First-principles data

1. slab model of the antipolar orthorhombic Pbca HfO2 (001) surface (free-standing, 6 cation layers), Miller indices on a 10.0 × 5.2 × 5.0 Å lattice, bare, 1 Ti dopant(s) on Hf sites per 52 Å², dopants in the central layers of the film: r2SCAN+rVV10 (remark: not checked against measurements) dopant solution energy (rutile TiO2 consumed, monoclinic HfO2 formed) 0.336 eV per Ti, unsigned change in vacuum-level step relative to the undoped film 0.20 eV
2. Pca2_1 ZrO2 (111) slab in vacuum (6 cation layers), polar axis c, with 1 × (OH⁻ added on the positive face and H⁺ added on the negative face), doped with 1 Ti for Zr per 46 Å² cell, dopants in the outermost cation layer at the polarization's negative face: r2SCAN on r2SCAN+rVV10 geometries (remark: not checked against measurements) dopant solution energy (rutile TiO2 consumed, monoclinic ZrO2 formed) 0.186 eV per Ti